| Formula | Space group | Case | Theory | Result |
|---|---|---|---|---|
| Cd₂HfAlPd₄ | P4/nmm | superlattice period 2 + 2 | HSE06 | density of states within about 0.4 eV of the Fermi level 0.365 states/eV per atom |
| Pd₄NiCu₃ | P4/mmm | - | LDA | density of states within about 0.4 eV of the Fermi level 1.049 states/eV per atom; spin polarisation near the Fermi level -27.33 %; largest spin moment on one atom 0.765 μB; magnetocrystalline anisotropy (positive for an easy axis) -0.022 meV/atom; magnetocrystalline anisotropy per volume (positive for an easy axis) -0.276 MJ/m³; orbital moment of the most magnetic element 0.088 μB |
| FeCo₄ZnGa₂ | P4/mmm | - | HSE06 | density of states within about 0.4 eV of the Fermi level 0.440 states/eV per atom; spin polarisation near the Fermi level -40.85 %; largest spin moment on one atom 3.183 μB |
| Y₂AuZn | Pmma | - | LDA | density of states within about 0.4 eV of the Fermi level 0.778 states/eV per atom |